DFT results

When a (100) slab of Sc2Au2Zn3 (space group C2/m) (13.2 Å thick film) is calculated with PBEsol, the electron work function is 3.75 eV.

When a (110) slab of NbVMn2 (space group P4/mmm) (8.3 Å thick film) is calculated with PBEsol (remark: doubtful), the electron work function is 4.59 eV.

We ran r2SCAN on a (11-20) film of RbPdF6 (thickness t ≈ 8 Å (ordered-cell indices)) and found that its electron work function is 9.25 eV.

We ran PBEsol on a (110) slab of CrMn2Ni (space group P4/mmm) (6.1 Å thick film) (remark: doubtful) and found that its electron work function is 4.92 eV.

We ran r2SCAN+SOC on a (11-20) slab of Nb4B2SnAs (space group P-6m2) (8.3 Å thick film) and found that its electron work function is 3.92 eV.

When a (10-10) film of Ca2YGa6 (thickness ≈ 13 Å, indexed as {11-20} in the underlying hexagonal cell, Sr substituted for the outermost Ca) is calculated with r2SCAN, the electron work function is 3.68 eV.

We ran LDA on the (10-10) surface of Zr2Ga (space group P63/mmc) (4.2 Å film) and found that its electron work function is 3.93 eV.

When the (100) surface of YMn4Si2 (space group Cmmm) (9.6 Å film) is calculated with r2SCAN-L, the electron work function is 4.44 eV.

When a (010) slab of InBiTe (space group Pnma) (4.4 Å thick film) is calculated with PBEsol, the electron work function is 4.93 eV.

When a (100) slab of Ti2TaW2Mo4 (space group C2/m) (12.7 Å thick film) is calculated with PBEsol, the electron work function is 4.29 eV.

When a (101) slab of LaAu2Ag2 (space group I4/mmm) (11.5 Å thick film) is calculated with r2SCAN, the electron work function is 4.12 eV.

We ran PBEsol on a (110) slab of WPt2Ni2 (space group C2/m) (9.5 Å thick film) and found that its electron work function is 5.12 eV.

We ran HSE12s on a (11-20) slab of Ag4CuIn3 (space group P3m1) (7.7 Å thick film) and found that its electron work function is 4.06 eV.

We ran HISS on a (10-10) slab of NiCu5 (space group P-3m1) (6.5 Å thick film) (remark: doubtful) and found that its electron work function is 4.26 eV.

We ran PBEsol+SOC on a (101) slab of MnFe2Al3 (space group P4/mmm) (5.4 Å thick film) and found that its electron work function is 4.27 eV.

We ran SCAN+rVV10 on a (010) slab of Rb2TiF5 (space group Immm) (15.8 Å thick film) and found that its electron work function is 2.51 eV.

When a (100) slab of Co2Ni3Al2 (space group C2/m) (3.7 Å thick film) is calculated with PBEsol+SOC, the electron work function is 4.35 eV.

We ran r2SCAN on a (110) slab of La3AuZn2 (space group P4/mmm) (5.3 Å thick film) and found that its electron work function is 2.79 eV.

When a bismuth dopant on a selenium site (site 2 of 3) in a sheet of PdSe6I2 (1 of 24 replaced) is calculated with r2SCAN+D3(BJ) (remark: doubtful: a missing or small moment may come from starting with too little spin, or none), the electron work function is 4.96 eV.

When the (010) surface of Ag2GaS3 (space group Cc) (17.9 Å film) is calculated with HISS, the electron work function is 6.82 eV.

When a sheet of H2CoO2 (space group P-3m1) (1L) is calculated with r2SCAN+rVV10, the electron work function is 1.82 eV.

When a (101) slab of B11 TiAg (10.8 Å thick film) is calculated with HSE06, the electron work function is 4.06 eV.

When a (11-20) slab of YHfN2 (space group R-3m) (6.5 Å thick film) is calculated with PBEsol, the electron work function is 2.97 eV.

We ran HSE06 on a (110) slab of Fe5Pt2Pd2Ni (space group P4mm) (7.5 Å thick film) and found that its electron work function is 4.51 eV.

When the (100) surface of V3Ga2 (space group P4/mbm) (13.0 Å film) is calculated with r2SCAN, the electron work function is 4.39 eV.

We ran WC on a (101) slab of Ca2MgCu4 (space group I4/mcm) (15.0 Å thick film) and found that its electron work function is 2.97 eV.

When the (100) surface of SrCuGa2Al (space group I-4m2) (10.5 Å film) is calculated with PBEsol, the electron work function is 3.76 eV.

When a (11-20) slab of Nb2W3Mo4 (space group P-3m1) (6.7 Å thick film) is calculated with PBEsol, the electron work function is 4.77 eV.

When a (010) slab of Sr2HfBiO6 (space group P21/c) (8.9 Å thick film) is calculated with r2SCAN+rVV10 (remark: doubtful: a missing or small moment may come from starting with too little spin, or none), the electron work function is 5.51 eV.

When a (100) slab of TiAl6 (space group C2/m) (14.2 Å thick film) is calculated with WC, the electron work function is 3.71 eV.

We ran r2SCAN on the (10-10) surface of Sc3Cu4Si2 (space group P-62m) (21.9 Å film) and found that its electron work function is 3.45 eV.

We ran r2SCAN+SOC on a (100) slab of Nb3N (space group Pnma) (8.2 Å thick film) and found that its electron work function is 3.62 eV.